Simulation summary

BaMoO4(001)/AlInP2(112) [zincblende (110)] interface, lattice match 3
functional: r2SCAN+rVV10 with HSE06 band edges
valence offset (film less substrate): -3.89 eV
conduction offset (film less substrate): -0.553 eV

CaTiO3(010) on tetragonal ZrO2(100)
functional: r2SCAN+rVV10
work of separation: 1.87 J/m²
shortest distance across: 1.88 Å
interface dipole: 1.07 eV

a-Pr0.8Al0.2O1.5 deposited on GaN
functional: r²SCAN
remark: a learned potential made the glass
insulator density: 5.82 g/cm³
insulator's optical permittivity: 3.88

InAs(100)/monoclinic Ga2O3(100) interface
functional: r2SCAN+rVV10 with HSE06 band edges
valence offset (film less substrate): 3.35 eV
conduction offset (film less substrate): -0.522 eV